{"formula": "one additional F atom incorporated in an amorphous WN matrix", "case": "averaged over cells", "xc": "r2SCAN", "remark": "not checked against measurements; a cell of the glass isn't fully settled; a learned potential made the glass", "zero-point correction to the solution energy at the most stable site (from F2 gas) [eV]": 0.04, "zero-point correction to the activation energy of permeation (from F2 gas) [eV]": 0.03, "zero-point correction to the activation energy of diffusion [eV]": -0.01}
{"formula": "an extra H atom in amorphous TaN", "case": "mean over cells", "xc": "r2SCAN", "remark": "not checked against measurements; a learned potential made the glass", "zero-point correction to the solution energy at the most stable site (from H2 gas) [eV]": 0.09, "zero-point correction to the activation energy of permeation (from H2 gas) [eV]": 0.06, "zero-point correction to the activation energy of diffusion [eV]": -0.03}
{"formula": "an extra H atom in amorphous Ti35Al15N50", "case": "mean over cells", "xc": "r2SCAN", "remark": "not checked against measurements; a learned potential made the glass", "zero-point correction to the solution energy at the most stable site (from H2 gas) [eV]": 0.08}
{"formula": "one additional O atom incorporated in an amorphous W2C matrix", "case": "averaged over cells", "xc": "r2SCAN", "remark": "not checked against measurements; a learned potential made the glass", "zero-point correction to the solution energy at the most stable site (from triplet O2 gas) [eV]": 0.04}
{"formula": "one additional Cl atom incorporated in an amorphous WN matrix", "case": "averaged over cells", "xc": "r2SCAN", "remark": "not checked against measurements; a most stable site has a host atom moved to another place, and a lower one may have been missed; the glass itself settled at a site, which makes this unsure; a learned potential made the glass", "zero-point correction to the solution energy at the most stable site (from Cl2 gas) [eV]": 0.03}